Compound  Space group  System  Method  Remark  Result
m-zirconia  -  Ta atom occupying a Zr lattice site adjacent to a Ge atom occupying a Zr lattice site (TaZr–GeZr), charge 0, spin 1/2, about C1 symmetry, nucleus: O with 3 Zr at 2.10 to 2.22 Å, 2.42 Å from the atom with the most spin  HSE06 hybrid DFT  this charge is never the stable one  isotropic ¹⁷O hyperfine constant A_iso -39.0 MHz; ¹⁷O anisotropic hfi parameter (A∥ − a)/2 -8.76 MHz; ¹⁷O nuclear quadrupole coupling e²Qq/h -0.88 MHz; nuclear quadrupole coupling asymmetry η 0.60; spin density integrated over the atom's Voronoi cell 0.064 electrons; Ns↑ − Ns↓ in the atom's PAW sphere 0.005 electrons
zircon-type hafnium silicate  -  Y atom occupying a Hf lattice site adjacent to a Si antisite on the Hf site (YHf–SiHf), charge -2, spin 1/2, about C1 symmetry, nucleus: O with 2 Si at 1.65 to 1.74 Å and 1 Y at 2.32 Å, 1.74 Å from the atom with the most spin  r²SCAN on HSE06 geometries  in a test radical the isotropic part was over 25% off the all-electron value  isotropic ¹⁷O hyperfine constant A_iso -29.9 MHz; ¹⁷O anisotropic hfi parameter (A∥ − a)/2 -7.34 MHz
monoclinic HfO2  P21/c  La on Hf's site next to S on O's site, charge 0, spin 1/2, on the O site with 3 Hf at a mean 2.08 Å, about C1 symmetry, nucleus: O with 3 Hf at 2.09 to 2.23 Å and 1 La at 2.42 Å, 3.01 Å from the atom with the most spin  HSE06 hybrid DFT  this charge is never the stable one  isotropic ¹⁷O hyperfine constant A_iso -6.80 MHz; ¹⁷O anisotropic hfi parameter (A∥ − a)/2 -3.73 MHz; ¹⁷O nuclear quadrupole coupling e²Qq/h 0.86 MHz; nuclear quadrupole coupling asymmetry η 0.31; spin density integrated over the atom's Voronoi cell 0.026 electrons; Ns↑ − Ns↓ in the atom's PAW sphere 0.001 electrons
α-alumina  -  Ge atom occupying an Al lattice site adjacent to a F atom occupying an O lattice site (GeAl–FO), charge -1, spin 1/2, about C1 symmetry, nucleus: O with 4 Al at 1.87 to 1.98 Å, 2.89 Å from the atom with the most spin  DD-PBE0 on HSE06 geometries  this charge is never the stable one  isotropic ¹⁷O hyperfine constant A_iso -64.6 MHz; ¹⁷O anisotropic hfi parameter (A∥ − a)/2 -5.72 MHz; ¹⁷O nuclear quadrupole coupling e²Qq/h 2.57 MHz; spin density integrated over the atom's Voronoi cell 0.057 electrons
HZO  Pc  Sr atom occupying a Hf lattice site adjacent to a La atom occupying a Zr lattice site (SrHf–LaZr), polar orthorhombic phase, Hf and Zr in alternate (001) planes, charge 0, spin 1/2, about C1 symmetry, nucleus: O with 2 Zr at 2.06 to 2.13 Å and 1 Hf at 2.15 Å, 2.75 Å from the atom with the most spin  HSE06 hybrid DFT  the defect's images may have set the spin's place  isotropic ¹⁷O hyperfine constant A_iso -3.87 MHz; ¹⁷O anisotropic hfi parameter (A∥ − a)/2 -4.34 MHz; ¹⁷O nuclear quadrupole coupling e²Qq/h 1.24 MHz; nuclear quadrupole coupling asymmetry η 0.58; spin density integrated over the atom's Voronoi cell 0.024 electrons; Ns↑ − Ns↓ in the atom's PAW sphere 0.001 electrons
cubic yttrium oxide  Ia-3  H at an interstitial site adjacent to a Hf atom occupying an Y lattice site (H_i–Hf_Y), charge +1, spin 1/2, on the Y site with 6 O at a mean 2.28 Å, about C1 symmetry, nucleus: O with 4 Y at 2.24 to 2.33 Å and 1 H at 2.52 Å, 2.52 Å from the atom with the most spin  PBEsol on HSE06 geometries  this charge is never the stable one  isotropic ¹⁷O hyperfine constant A_iso -9.77 MHz; ¹⁷O anisotropic hfi parameter (A∥ − a)/2 -9.27 MHz; ¹⁷O nuclear quadrupole coupling e²Qq/h -1.11 MHz; spin density integrated over the atom's Voronoi cell 0.058 electrons
hexagonal germanium dioxide  -  Si atom occupying a Ge lattice site adjacent to a Hf atom occupying a Ge lattice site (SiGe–HfGe), charge +1, spin 1/2, about C1 symmetry, nucleus: O with 1 Si at 1.69 Å and 1 Hf at 2.10 Å, with the most spin  DD-PBE0 on HSE06 geometries  HSE06, which gave the structure, may spread the hole too far  isotropic ¹⁷O hyperfine constant A_iso -53.0 MHz; ¹⁷O anisotropic hfi parameter (A∥ − a)/2 -125 MHz; ¹⁷O nuclear quadrupole coupling e²Qq/h -14.0 MHz; spin density integrated over the atom's Voronoi cell 0.833 electrons
bixbyite indium oxide  Ia-3  Ir atom occupying an In lattice site (IrIn), charge +2, spin 1, on the In site with 6 O at a mean 2.18 Å, about Ci symmetry, nucleus: O with 1 Ir at 1.91 Å and 3 In at 2.27 to 2.40 Å, 1.91 Å from the atom with the most spin, mean of 2 alike  DD-PBE0 on HSE06 geometries  -  isotropic ¹⁷O hyperfine constant A_iso -8.57 MHz; ¹⁷O anisotropic hfi parameter (A∥ − a)/2 9.70 MHz; ¹⁷O nuclear quadrupole coupling e²Qq/h -3.41 MHz; spin density integrated over the atom's Voronoi cell 0.229 electrons
B1 magnesium oxide  -  O monovacancy adjacent to a Ti atom occupying a Mg lattice site (VO–TiMg), charge -1, spin 3/2, about C4v symmetry, nucleus: O with 5 Mg at 2.07 to 2.09 Å and 1 Ti at 2.36 Å, 2.36 Å from the atom with the most spin  DD-PBE0 on HSE06 geometries  -  isotropic ¹⁷O hyperfine constant A_iso 0.64 MHz; ¹⁷O anisotropic hfi parameter (A∥ − a)/2 0.14 MHz; ¹⁷O nuclear quadrupole coupling e²Qq/h -0.11 MHz; spin density integrated over the atom's Voronoi cell 0.022 electrons
β-gallium oxide  -  Mg atom occupying a Ga lattice site adjacent to a Be atom occupying a Ga lattice site (MgGa–BeGa), charge -1, spin 1/2, on the Ga site with 4 O at a mean 1.84 Å and the Ga site with 6 O at a mean 2.00 Å, about C1 symmetry, nucleus: O with 3 Ga at 1.86 to 1.96 Å, 2.61 Å from the atom with the most spin  HSE06 hybrid DFT  -  isotropic ¹⁷O hyperfine constant A_iso -19.7 MHz; ¹⁷O anisotropic hfi parameter (A∥ − a)/2 -15.2 MHz; ¹⁷O nuclear quadrupole coupling e²Qq/h 4.36 MHz; nuclear quadrupole coupling asymmetry η 0.05; spin density integrated over the atom's Voronoi cell 0.085 electrons; Ns↑ − Ns↓ in the atom's PAW sphere 0.003 electrons
zircon (ZrSiO4)  -  Y atom occupying a Zr lattice site adjacent to a N atom occupying an O lattice site (YZr–NO), charge 0, spin 1, about Cs symmetry, nucleus: O with 1 Si at 1.60 Å and 2 Zr at 2.14 to 2.28 Å, 2.7 Å from the atom with the most spin, mean of 2 alike  r²SCAN on HSE06 geometries  in a test radical the isotropic part was over 25% off the all-electron value  isotropic ¹⁷O hyperfine constant A_iso -2.52 MHz; ¹⁷O anisotropic hfi parameter (A∥ − a)/2 -3.46 MHz
alpha-quartz silica  P3_221  Ir at an interstitial site (Ir_i), charge +2, spin 1/2, about C1 symmetry, nucleus: O with 2 Si at 1.63 to 1.66 Å and 1 Ir at 2.47 Å, 2.47 Å from the atom with the most spin  PBEsol on HSE06 geometries  -  isotropic ¹⁷O hyperfine constant A_iso -72.8 MHz; ¹⁷O anisotropic hfi parameter (A∥ − a)/2 -13.1 MHz; spin density integrated over the atom's Voronoi cell 0.091 electrons